First-principles data

We ran PET-OMat-S (machine-learned potential) on a (10-10)-oriented surface of Bi1 In1 Se2 (space group R-3m) (11.0 Å thick) and found that its surface formation energy is 0.3 J/m².
We ran N12 on a (110)-oriented surface of Pt1 Ta1 (space group Cmcm) (5.4 Å thick) (remark: doubtful: it includes the strain energy of another functional's geometry) and found that its surface formation energy is 2.3 J/m².
When a (10-11)-oriented surface of magnesium hafnate (MgHfO3) (space group R-3) (13.1 Å thick) is calculated with SevenNet-l3i5 (machine-learned potential), the surface formation energy is 1.4 J/m².
We ran HISS on a (11-20)-oriented surface of Ca1 Sn2 Te3 (space group P-3m1) (6.7 Å thick) (remark: doubtful: it includes the strain energy of another functional's geometry) and found that its surface formation energy is 0.5 J/m².
When the (100) surface of SbTeSe (space group C2/m) (12.5 Å film) is calculated with MS2 (remark: doubtful: it includes the strain energy of another functional's geometry), the surface formation energy is 0.2 J/m².
We ran DFT-PBEsol on a (110)-oriented surface of Al1 In3 Pd4 (space group P4/mmm) (6.6 Å thick) and found that its surface formation energy is 1.1 J/m².
We ran DFT-PBEsol on the (100) surface of Ti4MoC4 (space group I4/m) (10.1 Å film) and found that its surface formation energy is 2.8 J/m².
When a (100)-oriented surface of As2 Cu1 Lu1 (space group P4/nmm) (9.5 Å thick) is calculated with HSE03 (remark: doubtful: it includes the strain energy of another functional's geometry), the surface formation energy is 1.3 J/m².